Calculated properties

Within r2SCAN shifted to the HSE06 gap, TlAgZnF6 (P-31c) is found to have a refractive index in the long-wavelength limit of 1.65, an ε∞ of 2.72, a refractive index n (λ = 589 nm) of 1.71, an optical anisotropy Δn in the long-wavelength limit of 0.038, a birefringence Δn at 589 nm of 0.038 and a direct absorption edge (α = 1 μm⁻¹) of 2.61 eV.